First-principles data

the gas-phase oxidative addition Rh(hfac)(CO) + H2O → RhH(hfac)(OH)(CO), hfac: hexafluoroacetylacetonate
functional: ωB97X-D3(BJ)
q_Hirshfeld(Rh) in the first reactant: 0.31 e
length of the reacting O–H bond in the second reactant: 0.96 angstrom
Mayer bond order (MBO) of the reactive O–H bond in the second reactant: 1.00
charge on the oxygen centre in the second reactant by Hirshfeld partitioning: -0.33 e

gas-phase oxidative insertion of Rh(Me-amd)(CO) into CH₄ to form RhH(Me-amd)(CH₃)(CO), Me-amd: N,N'-dimethylacetamidinate
functional: ωB97X-D3(BJ)
q_Hirshfeld(Rh) in the first reactant: 0.21 e
length of the reacting C–H bond in the second reactant: 1.10 angstrom
Mayer bond order (MBO) of the reactive C–H bond in the second reactant: 1.00
charge on the carbon centre in the second reactant by Hirshfeld partitioning: -0.17 e